Compound & Symmetry & Method & Result \\
\hline
C1 N2 S3 Y6 & C2/m, no. 12 & r2SCAN & zz component of the C electric-field-gradient tensor in its principal axis system 0.25 ×10²¹ V/m²; C quadrupolar asymmetry parameter ηQ 0.00; zz component of the N electric-field-gradient tensor in its principal axis system 0.22 ×10²¹ V/m²; N quadrupolar asymmetry parameter ηQ 0.04; magnitude of CQ(N) 0.110 MHz; highest zero-field quadrupole resonance frequency of the N nuclei 0.083 MHz \\
Sc2Ag3In3 & Pmmm & r2SCAN & zz component of the Sc electric-field-gradient tensor in its principal axis system 0.25 ×10²¹ V/m²; Sc quadrupolar asymmetry parameter ηQ 0.31; magnitude of CQ(Sc) 1.33 MHz; highest zero-field quadrupole resonance frequency of the Sc nuclei 0.282 MHz \\
C16H14IN3O2 & P1, no. 1 & r²SCAN+rVV10 & zz component of the I electric-field-gradient tensor in its principal axis system 106 ×10²¹ V/m²; I quadrupolar asymmetry parameter ηQ 0.07; magnitude of CQ(I) 1760 MHz; highest zero-field quadrupole resonance frequency of the I nuclei 527 MHz \\
B2 Mg3 Rh4 & P2/m, no. 10 & r2SCAN & zz component of the B electric-field-gradient tensor in its principal axis system 0.35 ×10²¹ V/m²; B quadrupolar asymmetry parameter ηQ 0.03; magnitude of CQ(B) 0.346 MHz; highest zero-field quadrupole resonance frequency of the B nuclei 0.173 MHz \\
RhBr2Cl & Fddd & r²SCAN+rVV10 & zz component of the Rh electric-field-gradient tensor in its principal axis system -0.77 ×10²¹ V/m²; Rh quadrupolar asymmetry parameter ηQ 0.78; zz component of the Br electric-field-gradient tensor in its principal axis system -45.1 ×10²¹ V/m²; Br quadrupolar asymmetry parameter ηQ 0.25; magnitude of CQ(Br) 337 MHz; highest zero-field quadrupole resonance frequency of the Br nuclei 170 MHz \\
As2 Hf1 Ti2 & P4/mbm, no. 127 & r2SCAN & zz component of the Hf electric-field-gradient tensor in its principal axis system -12.3 ×10²¹ V/m²; Hf quadrupolar asymmetry parameter ηQ 0.00; magnitude of CQ(Hf) 999 MHz; highest zero-field quadrupole resonance frequency of the Hf nuclei 214 MHz; zz component of the Ti electric-field-gradient tensor in its principal axis system 2.98 ×10²¹ V/m²; Ti quadrupolar asymmetry parameter ηQ 0.77 \\
ordered KI0.25Br0.5Cl0.25 & Imma, no. 74 & r²SCAN+rVV10 & zz component of the I electric-field-gradient tensor in its principal axis system -2.35 ×10²¹ V/m²; I quadrupolar asymmetry parameter ηQ 0.25; magnitude of CQ(I) 39.1 MHz; highest zero-field quadrupole resonance frequency of the I nuclei 11.6 MHz; zz component of the Cl electric-field-gradient tensor in its principal axis system 0.76 ×10²¹ V/m²; Cl quadrupolar asymmetry parameter ηQ 0.31 \\
Rh1 Ru6 V5 & Immm, no. 71 & r2SCAN & zz component of the Rh electric-field-gradient tensor in its principal axis system 1.31 ×10²¹ V/m²; Rh quadrupolar asymmetry parameter ηQ 0.85 \\
NaAg2LuF8 & I422 & r2SCAN & zz component of the Lu electric-field-gradient tensor in its principal axis system 6.85 ×10²¹ V/m²; Lu quadrupolar asymmetry parameter ηQ 0.00; magnitude of CQ(Lu) 578 MHz; highest zero-field quadrupole resonance frequency of the Lu nuclei 124 MHz; zz component of the F electric-field-gradient tensor in its principal axis system 8.97 ×10²¹ V/m²; F quadrupolar asymmetry parameter ηQ 0.29 \\
S1 Sc1 Te1 Y1 & R3m, no. 160 & r2SCAN & zz component of the Y electric-field-gradient tensor in its principal axis system 0.01 ×10²¹ V/m²; zz component of the Sc electric-field-gradient tensor in its principal axis system -0.07 ×10²¹ V/m²; Sc quadrupolar asymmetry parameter ηQ 0.00; magnitude of CQ(Sc) 0.390 MHz; highest zero-field quadrupole resonance frequency of the Sc nuclei 0.084 MHz; zz component of the Te electric-field-gradient tensor in its principal axis system 6.95 ×10²¹ V/m² \\
As2 Cu1 Mn2 O8 & P-1, no. 2 & r²SCAN+U & zz component of the Cu electric-field-gradient tensor in its principal axis system -9.61 ×10²¹ V/m²; Cu quadrupolar asymmetry parameter ηQ 0.09; magnitude of CQ(Cu) 51.1 MHz; highest zero-field quadrupole resonance frequency of the Cu nuclei 25.6 MHz; zz component of the Mn electric-field-gradient tensor in its principal axis system 3.57 ×10²¹ V/m²; Mn quadrupolar asymmetry parameter ηQ 0.31 \\
Ag1 Au1 O2 & Pmna, no. 53 & r2SCAN & zz component of the Ag electric-field-gradient tensor in its principal axis system 18.8 ×10²¹ V/m²; Ag quadrupolar asymmetry parameter ηQ 0.46; zz component of the O electric-field-gradient tensor in its principal axis system -13.5 ×10²¹ V/m²; O quadrupolar asymmetry parameter ηQ 0.43; magnitude of CQ(O) 8.38 MHz; highest zero-field quadrupole resonance frequency of the O nuclei 2.43 MHz \\
Ru2 Sc1 Sn1 & P4/mmm, no. 123 & r2SCAN & zz component of the Sc electric-field-gradient tensor in its principal axis system 0.68 ×10²¹ V/m²; Sc quadrupolar asymmetry parameter ηQ 0.00; magnitude of CQ(Sc) 3.64 MHz; highest zero-field quadrupole resonance frequency of the Sc nuclei 0.779 MHz; zz component of the Ru electric-field-gradient tensor in its principal axis system -3.58 ×10²¹ V/m²; Ru quadrupolar asymmetry parameter ηQ 0.00 \\
Mg5 Pd4 Zn4 & I4/m, no. 87 & r2SCAN & zz component of the Pd electric-field-gradient tensor in its principal axis system 2.92 ×10²¹ V/m²; Pd quadrupolar asymmetry parameter ηQ 0.62; magnitude of CQ(Pd) 46.6 MHz; highest zero-field quadrupole resonance frequency of the Pd nuclei 13.1 MHz; zz component of the Zn electric-field-gradient tensor in its principal axis system 4.67 ×10²¹ V/m²; Zn quadrupolar asymmetry parameter ηQ 0.51 \\
Al4 Mg1 Y1 & P-3m1, no. 164 & r2SCAN & zz component of the Y electric-field-gradient tensor in its principal axis system 1.28 ×10²¹ V/m²; Y quadrupolar asymmetry parameter ηQ 0.00; zz component of the Mg electric-field-gradient tensor in its principal axis system -0.80 ×10²¹ V/m²; Mg quadrupolar asymmetry parameter ηQ 0.00; magnitude of CQ(Mg) 3.86 MHz; highest zero-field quadrupole resonance frequency of the Mg nuclei 1.16 MHz \\
Sc2NiPd & P4/mmm & r2SCAN & zz component of the Sc electric-field-gradient tensor in its principal axis system 0.21 ×10²¹ V/m²; Sc quadrupolar asymmetry parameter ηQ 0.86; magnitude of CQ(Sc) 1.12 MHz; highest zero-field quadrupole resonance frequency of the Sc nuclei 0.221 MHz; zz component of the Ni electric-field-gradient tensor in its principal axis system -0.53 ×10²¹ V/m²; Ni quadrupolar asymmetry parameter ηQ 0.00 \\
Ag2 Eu1 K1 Te4 & P4mm, no. 99 & r²SCAN+rVV10 & zz component of the K electric-field-gradient tensor in its principal axis system 0.24 ×10²¹ V/m²; K quadrupolar asymmetry parameter ηQ 0.00; magnitude of CQ(K) 0.343 MHz; highest zero-field quadrupole resonance frequency of the K nuclei 0.172 MHz; zz component of the Ag electric-field-gradient tensor in its principal axis system 3.51 ×10²¹ V/m²; Ag quadrupolar asymmetry parameter ηQ 0.93 \\
As4 Ca3 Cu2 Ni2 & P-3m1, no. 164 & r2SCAN & zz component of the Ni electric-field-gradient tensor in its principal axis system 3.86 ×10²¹ V/m²; Ni quadrupolar asymmetry parameter ηQ 0.00; magnitude of CQ(Ni) 15.1 MHz; highest zero-field quadrupole resonance frequency of the Ni nuclei 7.56 MHz; zz component of the Cu electric-field-gradient tensor in its principal axis system 8.77 ×10²¹ V/m²; Cu quadrupolar asymmetry parameter ηQ 0.00 \\
Dy1 Rb2 Se4 Y1 & P2/m, no. 10 & r²SCAN+rVV10 & zz component of the Y electric-field-gradient tensor in its principal axis system 1.31 ×10²¹ V/m²; Y quadrupolar asymmetry parameter ηQ 0.03 \\
Al5 Mn1 & P6_322, no. 182 & r2SCAN & zz component of the Mn electric-field-gradient tensor in its principal axis system 1.35 ×10²¹ V/m²; Mn quadrupolar asymmetry parameter ηQ 0.03; magnitude of CQ(Mn) 10.7 MHz; highest zero-field quadrupole resonance frequency of the Mn nuclei 3.22 MHz \\
Mo1 N2 Zn1 & P6_3/mmc, no. 194 & r2SCAN & zz component of the Zn electric-field-gradient tensor in its principal axis system -1.14 ×10²¹ V/m²; Zn quadrupolar asymmetry parameter ηQ 0.00; magnitude of CQ(Zn) 3.37 MHz; highest zero-field quadrupole resonance frequency of the Zn nuclei 1.01 MHz; zz component of the Mo electric-field-gradient tensor in its principal axis system -3.27 ×10²¹ V/m²; Mo quadrupolar asymmetry parameter ηQ 0.00 \\
Ca3 O8 Ta2 & Cmce, no. 64 & r2SCAN & zz component of the Ta electric-field-gradient tensor in its principal axis system -2.92 ×10²¹ V/m²; Ta quadrupolar asymmetry parameter ηQ 0.81; magnitude of CQ(Ta) 224 MHz; highest zero-field quadrupole resonance frequency of the Ta nuclei 44.5 MHz \\
Ag1 Ga1 Se4 Si1 & I-4, no. 82 & r²SCAN+rVV10 & zz component of the Ag electric-field-gradient tensor in its principal axis system 3.51 ×10²¹ V/m²; Ag quadrupolar asymmetry parameter ηQ 0.00; zz component of the Ga electric-field-gradient tensor in its principal axis system -0.42 ×10²¹ V/m²; Ga quadrupolar asymmetry parameter ηQ 0.00; magnitude of CQ(Ga) 1.75 MHz; highest zero-field quadrupole resonance frequency of the Ga nuclei 0.876 MHz \\
ZrTi2Ni4P4 & Pm & r2SCAN & zz component of the Zr electric-field-gradient tensor in its principal axis system 5.52 ×10²¹ V/m²; Zr quadrupolar asymmetry parameter ηQ 0.88; magnitude of CQ(Zr) 23.5 MHz; highest zero-field quadrupole resonance frequency of the Zr nuclei 6.34 MHz \\